DFT results

According to r²SCAN, an In atom (bonded to 5 O; 3.50 Å from the defect) at interstitial H (charge -1; as a hydroxyl; nearest metals Ga at 2.4 Å, Ga at 2.6 Å, Zn at 2.9 Å, In at 2.9 Å and Zn at 3.0 Å) in InGaZnO4 in the amorphous state (remark: such values missed their lab check, which had only other elements; a learned potential made the glass; it may ionize in a larger cell; metals trap two of the electrons, and in HSE06 such forms are almost never as stable as charge +1; includes a lasting rearrangement of the glass) has a ¹¹⁵In nuclear quadrupole coupling constant (C_Q) of 76 MHz and an EFG asymmetry parameter η of 0.59.